Ba2RuPbS6 (P4/mmm), at 1 GPa
functional: r2SCAN
remark: doubtful
spin polarisation near the Fermi level: -51.32 %

MnFe8Pt2Pd (#38), shear strain of +6.75% between the [001] and [010] directions
functional: r²SCAN+rVV10
remark: not the ground state
spin polarisation near the Fermi level: -60.82 %
highest spin magnetic moment among all atomic sites: 3.854 μB

FePdS2 (#187), under 8 GPa pressure
functional: HSE06
remark: doubtful
spin polarisation near the Fermi level: 57.04 %
highest spin magnetic moment among all atomic sites: 2.904 μB

Cu6CoNi (#187)
functional: SCAN
remark: doubtful
spin polarisation near the Fermi level: -28.43 %